Simulation summary

When the (100) surface of NdTe (space group Fm-3m) is calculated with DFT (r2SCAN), the r2SCAN molecular adsorption energy of H2O is -0.70 eV.
When HfCr2 (space group No. 227) (no spin) is calculated with DFT (r2SCAN), the ρ is 10.69 g/cm³, the cohesive energy is 4.35 eV atom⁻¹ and the density of states at the Fermi level is 0.498 per eV per atom. Measurements on HfCr2 (C14, P63/mmc) find a density of 10.2 g/cm³.
When a (1 0 0)-oriented surface of V6MnGa (space group No. 200) is calculated with BEEF-vdW, on RPBE's structures, the BEEF-vdW adsorption energy of CO is -2.47 eV.
We ran DFT (r2SCAN) on a neutral Ca vacancy in Ca2Ag5Zn5 (space group Pmmm) (Ca-rich) and found that its formation enthalpy is 2.48 eV.
We ran hybrid DFT (HSE06) on monoclinic yttrium(III) oxide (space group No. 12) and found that its net magnetization is 0.00 Bohr magnetons per atom.
When LiPr3Rh3 (space group No. 63) is calculated with DFT (r2SCAN), the minimum anti-site pair energy is 1.00 eV.
We ran GW (G0W0@r2SCAN) on SrGeSe2 (space group No. 26) (start: r²SCAN) and found that its calculated band gap is 1.32 eV.
When PuIn3 (space group Pm-3m) is calculated with DFT (r2SCAN), the ρ is 9.72 g/cm³, the energy above the lowest-energy combination of other phases is -66 meV per atom, the cohesive energy is 3.04 eV atom⁻¹ and the density of states at the Fermi level is 0.69 per eV per atom. Measurements on PuIn3 (Pm-3m) find a density of 9.9 g/cm³ (partially ordered AuCu3 type, X-ray).
When Y2Cu2Ag (space group No. 65) is calculated with DFT (r2SCAN), the ρ is 6.73 g/cm³, the energy above the lowest-energy combination of other phases is 7 meV per atom, the cohesive energy is 4.05 eV atom⁻¹ and the density of states at the Fermi level is 0.67 per eV per atom.
When the Ni_In defect in ZnIn2GeN4 (space group No. 121) is calculated with r2SCAN, against HSE06's band edges, the donor ionization energy is 1.15 eV and the depth of the deepest CTL from the closest band edge is 0.38 eV.
We ran BEEF-vdW on Pd14AgSb (space group No. 123) and found that its atomic volume is 16.2 Å^3/atom.
We ran r2SCANh on MgZn7Ta8O28 (space group No. 5) and found that its E_f is -2.59 eV atom⁻¹.
We ran DFT (r2SCAN) on a (1 0 1)-oriented surface of AgCuZnSnSe4 (space group No. 82) and found that its γ_surf is 0.34 J m-2.
When vanadium diphosphide (space group No. 12) is calculated with DFT (r2SCAN), the atomic volume is 13.6 Å^3/atom.
We ran DFT (r2SCAN) on Sc6As5Te (space group No. 12) and found that its calculated band gap is 0.00 eV.
We ran band alignment in G0W0 (on r2SCAN's bands) on a (0 0 1)-oriented surface of KAlTe2 (space group No. 15) and found that its ionisation energy of the most stable surface (G₀W₀) is 6.08 eV and its electron affinity χ at the G_0W_0 level is 2.40 eV.
When HgCd4S5 (space group No. 36) is calculated with DFT (r2SCAN), the E_f is -0.69 eV atom⁻¹.
When La4Bi2O (space group No. 107) is calculated with r2SCAN+rVV10, the bulk modulus B is 61 GPa.
We ran the study of adsorption in HSE06+D4 (starting from r2SCAN's structures) on a (1 0 0)-oriented surface of BaPt2SnSb (space group No. 11) and found that its E_ads of CO (HSE06+D4) is -1.32 eV.
We ran r2SCAN+rVV10 on a (2 1 0)-oriented surface of strontium bromoiodide (space group No. 62) and found that its γ_surf is 0.37 J m-2.
When PrPdIn (space group No. 189) is calculated with DFT (r2SCAN), the atomic volume is 23.6 Å^3/atom.
When the (121) surface of ErAlO3 (space group Pnma) is calculated with DFT (r2SCAN) (remark: 4f levels left out), the VBM depth below vacuum is 6.69 eV.
We ran DFT (r2SCAN) on La3IrCu5 (space group No. 187) and found that its net magnetization is 0.00 Bohr magnetons per atom.
When a (0 1 0)-oriented surface of calcium metavanadate (space group No. 60) is calculated with DFT (r2SCAN), the VBM depth below vacuum is 7.73 eV.
When NiCu2Zn5 (space group I4/mmm) is calculated with r2SCAN+rVV10, the atomic volume is 12.3 Å^3/atom.
When BaAg2BiSb (space group No. 129) is calculated with r2SCAN+rVV10, the net magnetization is 0.00 Bohr magnetons per atom.
When a (0 0 1)-oriented surface of VFe4 (space group No. 69) is calculated with DFT (r2SCAN), the γ_surf is 2.49 J m-2.
We ran hybrid DFT (HSE06) on Ba6ZrNb4O18 (space group No. 166) and found that its net magnetization is 0.00 Bohr magnetons per atom.
We ran the study of doping limits (r2SCAN+rVV10, against HSE06's band edges) on wurtzite-stannite copper zinc silicon selenide and found that its E_C − E_F at the n-type doping limit is 1.10 eV and its VBM-referenced Fermi energy at the hole-doping limit is 0.01 eV.
When a (0 0 1)-oriented surface of Pt5HgP (space group No. 123) (slab: large) is calculated with RPBE, the RPBE adsorption energy of O is 0.261 eV.
We ran RPBE on a (0 1 0)-oriented surface of Ba4Ge2O (space group No. 11) (remark: relaxed again to a volume 8% larger than its try's) and found that its RPBE adsorption energy of N is -0.14 eV.
When Cu4InP10 (space group No. 160) is calculated with DFT (r2SCAN), the net magnetization is 0.00 Bohr magnetons per atom.